Calculated properties

polar orthorhombic (Pca21) Hf0.5Zr0.5O2 with Ga on 6.25% of the cation sites and compensating vacancies on 1.56% of the O sites, clamped to the polar phase's (111) plane at +3% biaxial strain, in its own lowest orientation, one quasi-random Hf15Zr15Ga2O63 cell
functional: r2SCAN+rVV10
remark: the best-oriented polar phase is strongly distorted
Bader charge of Ga (average): 2.00 e
Bader charge of Hf (average): 2.73 e
Bader charge of Zr (average): 2.68 e
Bader charge of O (average): -1.35 e

gas-phase dissociative attachment (e + Pt(CO)3(PH3) → CO + Pt(CO)2(PH3)⁻)
functional: ωB97M-V//ωB97X-D3(BJ)
remark: not checked against measurements
thermochemical threshold at 0 K: 0.05 eV

substrate-free TiO2 film (tetragonal rutile, P42/mnm) with (101) orientation and 6 layers of cations, 2×1 cell, with 1 NH3 taken up on each face per 50 Å² cell
functional: r2SCAN+rVV10
integral adsorption energy per NH3, starting from the uncovered film (negative for exothermic uptake): -1.522 eV

underdense amorphous InGaZnO4 of density 5.53 g/cm³, Zn atom (with a share of the trapped electrons; neighbours O at 1.98, 2.05 and 2.07 Å; nearest metal In at 2.57 Å; 2.03 Å from the defect) at an O vacancy (charge 0; the missing O was bonded to 3 In and 1 Zn; nearest metals In at 1.7 Å, Zn at 2.0 Å, In at 2.5 Å, In at 2.9 Å and In at 2.9 Å)
functional: HSE06 on r2SCAN geometries
remark: such values missed their lab check; a learned potential made the glass
⁶⁷Zn quadrupolar coupling constant C_Q: 17.5 MHz
electric field gradient asymmetry parameter: 0.27

the gas-phase dissociative ionization e⁻ + YH(OMe)2 → YH(OMe)⁺ + OCH3 + 2 e⁻
functional: r2SCAN-D4//ωB97X-D3(BJ)
remark: not checked against measurements
thermochemical threshold at 0 K: 10.40 eV

Ti–Ag pair (neutral atoms, isolated), lowest electronic state found, head-on collision, by centre-of-mass energy
functional: scalar-relativistic PBE0
remark: not checked against measurements
minimum internuclear distance at a collision energy of 1 eV: 1.965 Å
minimum internuclear distance at a collision energy of 3 eV: 1.821 Å
minimum internuclear distance at a collision energy of 10 eV: 1.575 Å
minimum internuclear distance at a collision energy of 30 eV: 1.324 Å
minimum internuclear distance at a collision energy of 100 eV: 1.050 Å
minimum internuclear distance at a collision energy of 300 eV: 0.816 Å

gaseous CHCF, 10 Pa in 100 Pa of N2
functional: unimolecular rate theory on PBE0-D3(BJ)
remark: the same calculation in ωB97M-V missed its lab check on main-group rates; faster routes may be missing
log10 of an upper bound on the summed rates of all one-step unimolecular decomposition channels in s⁻¹ at 100 °C: -61.9
log10 of an upper bound on the summed rates of all one-step unimolecular decomposition channels in s⁻¹ at 200 °C: -46.0
log10 of an upper bound on the summed rates of all one-step unimolecular decomposition channels in s⁻¹ at 300 °C: -35.6
log10 of an upper bound on the summed rates of all one-step unimolecular decomposition channels in s⁻¹ at 400 °C: -28.4

clean ruthenium (0001) surface, reaction RuO4 → RuO3* + O* at a full inhibitor layer of benzotriazole (bound by benzotriazole → C6H5N3*; 1.9 per nm²), less one molecule per cell,, 1.57 nm² cell
functional: r2SCAN+rVV10
remark: not checked against measurements
energy of the adsorbed products relative to the separated reactants: -5.20 eV

amorphous multicomponent oxide with In, Ga and Zn cations in a mole ratio of 4:2:3, O atom (bonded to 1 In, 2 Ga and 1 Zn; 3.39 Å from the defect) at an O vacancy holding one H (charge -1; as H on metal; the missing O was bonded to 2 In and 1 Ga; nearest metals In at 1.9 Å, In at 2.1 Å, Ga at 2.9 Å, In at 3.1 Å and Ga at 3.2 Å)
functional: LAK on r2SCAN geometries
remark: such values missed their lab check; a learned potential made the glass; it may ionize in a larger cell; metals trap two of the electrons, and in HSE06 such forms are almost never as stable as charge +1; includes a lasting rearrangement of the glass
C_Q(¹⁷O): 1.80 MHz

OH-covered amorphous SiO2 (4.1 nm⁻²), etch step (*O)3Si(OH) + H2O(g) → (*O)2Si(OH)2 + *OH (H2O breaking the Si-O back bond), at a site where one Si atom starts bonded to O at 1.60, O at 1.63, O at 1.64, O at 1.64 Å, 1.45 nm² cell
functional: transition-state theory on ωB97M-V//r2SCAN+rVV10 with a CCSD(T) cluster correction
remark: r2SCAN+rVV10 missed its lab check on barriers; a higher saddle may lie on the way; one patch of a glass that a learned potential made; one site of one small amorphous model; the surface is metastable, as it has a lower form
log10 of the rate of passing over the activation barrier in s⁻¹ per available site, gas reactant at 1 Torr, 25 °C: -17.9
log10 of the rate of passing over the activation barrier in s⁻¹ per available site, gas reactant at 1 Torr, 250 °C: -9.5
log10 of the rate of passing over the activation barrier in s⁻¹ per available site, gas reactant at 1 Torr, 600 °C: -5.0
log10 of the rate constant (s⁻¹) from the adsorbed state at 25 °C: -15.4
log10 of the rate constant (s⁻¹) from the adsorbed state at 250 °C: -3.5
log10 of the rate constant (s⁻¹) from the adsorbed state at 600 °C: 2.8

HZO (HfZrO4) (Pc, monoclinic), N(i), polar orthorhombic phase, Hf and Zr in alternate (001) planes, charge -1, at a 3-fold site of O, C1 symmetry
functional: RPBE at r2SCAN's lattice
d(N–O) at the defect: 1.477 Å

non-crystalline HfO2, reaction Hf-O + NH3 → Hf-NH2 + H-O of one molecule with one Hf-O bond, at one 3.55 Å bond picked for a low transition state, with the attacked Hf bonded to 6 O, and the leaving O to 3 Hf at angles of 85°, 95° and 126° to the bond, with the molecule beside it, before it reacts
functional: r2SCAN+rVV10
remark: a learned potential made the glass; other bonds change too
Bader charge on the attacked Hf atom: 2.63 e
partial charge (Bader) on the leaving O: -1.34 e
QTAIM charge of the molecule's N atom: -1.44 e
Bader charge of the transferred hydrogen: 0.53 e

amorphous multicomponent oxide with In, Ga and Zn cations in a mole ratio of 1:1:2, Zn atom (bonded to 4 O; 3.39 Å from the defect) at an O vacancy holding one H (charge +1; as H on metal; the missing O was bonded to 1 In, 1 Ga and 2 Zn; nearest metals Zn at 2.0 Å, Zn at 2.0 Å, In at 2.2 Å, Ga at 2.5 Å and Zn at 3.4 Å)
functional: LAK on r2SCAN geometries
remark: such values missed their lab check; a learned potential made the glass
⁶⁷Zn quadrupolar coupling constant C_Q: -24.5 MHz

amorphous multicomponent oxide with In, Ga and Zn cations in a mole ratio of 5:1:3, In atom (bonded to 6 O; to 5 O without the defect; 2.98 Å from the defect) at interstitial H (charge +1; as a hydroxyl; nearest metals In at 2.5 Å, In at 2.5 Å, In at 3.0 Å, In at 3.0 Å and In at 3.0 Å)
functional: HSE06 on r2SCAN geometries
remark: such values missed their lab check, which had only other elements; a learned potential made the glass; the sign means little, as η is near 1
¹¹⁵In quadrupole coupling C_Q (eQV_zz/h): 157 MHz

β-silicon nitride, P(Si)-V(N) complex, charge +1, spin 1/2, on the N site with 3 Si at a mean 1.74 Å, about C1 symmetry, nucleus: Si with 3 N at 1.73 to 1.75 Å, 2.96 Å from the atom with the most spin
functional: DD-PBE0 on HSE06 geometries
remark: this charge is never the stable one; the isotropic part lacks core polarization
²⁹Si Fermi contact term: -241 MHz
b(²⁹Si) (A∥ = a + 2b): -19.7 MHz

slab model of the monoclinic ZrO2 (111) surface (P21/c, free-standing, 8 cation layers), with 4 × (O replaced by 2 F) on each face per 49 Å² cell
functional: r2SCAN+rVV10
remark: not checked against measurements
mean bond length of F bound to 3 cations (inside the film): 2.29 Å
mean Bader charge of F bound to 3 cations (inside the film): -0.80 e